Calculations on AgCrSnCl6 (P312) with r2SCAN+U+rVV10 yield a CBM effective mass of 1.90 mₑ.
With r2SCAN+rVV10, we obtain for TlPdPaS3 (Cmcm) a CBM effective mass of 6.60 mₑ.